CdMg4SSe4 [No. 44] | r²SCAN | E_f -1.36 eV/atom
As4BeCdGe2 [No. 121] | PET-OMat-S (machine-learned potential) | E_f -0.10 eV/atom
BeZnTe2 [Pmn21] | PET-MAD-S 1.6+D3(BJ) (machine-learned potential) | E_f -0.50 eV/atom
BeCdHgSe3 [No. 44] | GGA-PBEsol | E_f -0.46 eV/atom
Ru2ZnZr [No. 123] | BEEF-vdW | E_f -0.32 eV/atom
AlIn3P3Sb [No. 160] | SCAN (remark: doubtful: it includes the strain energy of another functional's geometry) | E_f -0.28 eV/atom
TiCu3In2 [P4/mmm] | MACE-MPA-0 (machine-learned potential) | E_f 0.03 eV/atom
La2Mn2O3S2 [No. 139] | GGA-PBEsol | E_f -2.21 eV/atom